{"compound": "amorphous SiO2 with 4.1 OH groups/nm²", "system": "C atom (in a molecule with no bond to the surface; bonded to 3 F and C) of intact adsorbed CF3COOH, θ = 0.69 nm⁻²", "method": "HSE06 ΔSCF on r²SCAN+rVV10 geometries", "remark": "its lab check passed, but had no case like this; one small patch, and a learned potential made the glass; the surface is metastable, as it has a lower form", "C 1s core-electron binding energy (CEBE) from the adsorbate-free substrate's vacuum level on a scale anchored to one measured line [eV]": 298.52}
{"compound": "gas-phase reaction Rh(MeCp)(C2H4)2 + H2 → RhH(C2H4)2 + MeCpH", "method": "PBE0-D3(BJ)", "remark": "not checked against measurements", "heat of reaction at 298 K (ΔH, negative if exothermic) [kJ mol⁻¹]": 163.2, "entropy of reaction, ΔS_rxn (T = 298 K, P = 1 bar) [J/(mol K)]": 78}
{"compound": "nitrogen at the coincidence interface joining Ru(0001) to bcc Ta(110)", "system": "one solute atom per 0.76 nm², with Ta strained 0.2% and -1.8% to fit a 6:5 surface-cell match at 19.5° rotation", "method": "r2SCAN meta-GGA", "remark": "this method missed its lab check; an idealized interface, with no sites tried inside the Ta; the conductor would break within itself first", "change in Griffith work of interfacial separation per solute atom (Rice-Wang, negative if embrittling), solute on the tantalum fracture surface [eV]": -1.27, "W_sep(segregated) − W_sep(clean), solute on the Ta free surface [J/m²]": -0.27}
{"compound": "lanthanum-doped wurtzite GaN (16.7% of cation sites)", "system": "(0001) monodomain film, in-plane biaxial strain -3%, a single quasi-random Ga40La8N48 configuration", "method": "DFT (PBEsol)", "remark": "not checked against measurements", "stiffness tensor element c11 [GPa]": 271, "stiffness tensor element c12 [GPa]": 152, "stiffness tensor element c13 [GPa]": 114, "stiffness tensor element c33 [GPa]": 304, "stiffness tensor element c44 [GPa]": 54}